compound; system; functional; remark; result
bare Cu(111); ordered monolayer of the alkyne C12H5F17 (R-C≡CH → RCC* + ½ H2, R = 1H,1H,2H,2H-perfluorodecyl); BEEF-vdW on rev-vdW-DF2 geometries; this kind of calculation missed its lab check; packing density with the lowest energy per molecule (out of 2.6, 3.04 and 3.64) 3.64 molecules/nm²
clean monoclinic HfO2(-111); ordered monolayer of the carboxylic acid C12H24O2 (R-COOH → RCOO* + H*, R = undecyl, H* on a surface anion); rev-vdW-DF2; this kind of calculation missed its lab check; packing density with the lowest energy per molecule (out of 2.29 and 4.58) 2.29 molecules/nm²
pristine (0001) face of the α polymorph of Al2O3; ordered monolayer of the sulfonic acid C8H18O3S (R-SO3H → RSO3* + H*, R = octyl, H* on a surface anion); rev-vdW-DF2; this kind of calculation missed its lab check; packing density with the lowest energy per molecule (out of 2.56, 3.41 and 5.11) 3.41 molecules/nm²